DFT results

Al3Sc in Pm-3m, freestanding 1.89 nm (111) film, 8 atomic planes, ordered array of 3.5 F adatoms per nm² on the upper surface, at 300 K, current flow in the [10-1] direction
functional: RPBE on rescaled r2SCAN geometries
remark: not checked against measurements
ballistic conductance normalised to width: 8.15 G₀/nm
G_ballistic/A: 0.330 ×10¹⁵ S/m²
Sharvin conductance per unit area relative to the bulk value: 0.588
conductivity normalised by its bulk value at the same constant τ: 0.305
G_bal/G_bal,clean along the same crystal direction: 0.872

Ir in Fm-3m, freestanding 0.77 nm (100) film, 4 atomic planes, ordered array of 6.7 H adatoms per nm² on the upper surface, at 300 K, current flow in the [001] direction
functional: PBEsol + non-self-consistent spin-orbit coupling on rescaled r2SCAN geometries
remark: not checked against measurements
Sharvin conductance per width GSh/W at a Fermi-level offset of -0.2 eV: 14.7 G₀/nm
Sharvin conductance per width GSh/W at a Fermi-level offset of -0.1 eV: 15.5 G₀/nm
Sharvin conductance per width GSh/W at a Fermi-level offset of +0.1 eV: 14.4 G₀/nm
Sharvin conductance per width GSh/W at a Fermi-level offset of +0.2 eV: 13.7 G₀/nm

MoP in P-6m2, freestanding 4.93 nm (0001) film, thickness 31 atomic layers, two Mo-terminated surfaces, T = 300 K, I ∥ [1-100]
functional: RPBE on rescaled r2SCAN geometries
remark: not checked against measurements
ballistic conductance normalised to width: 37.6 G₀/nm
G_ballistic/A: 0.587 ×10¹⁵ S/m²
Sharvin conductance per unit area relative to the bulk value: 0.983
conductivity normalised by its bulk value at the same constant τ: 0.785

Ru in P63/mmc, freestanding 1.35 nm (11-20) film, 10-atomic-layer film with current flowing along [0001] at 300 K
functional: PBEsol on rescaled r2SCAN geometries
remark: not checked against measurements; functionals differ widely on its moments
ballistic conductance normalised to width: 18.8 G₀/nm
G_ballistic/A: 1.08 ×10¹⁵ S/m²
Sharvin conductance per unit area relative to the bulk value: 0.639
conductivity normalised by its bulk value at the same constant τ: 0.320
percentage of ballistic conductance carried by majority-spin electrons: 49 %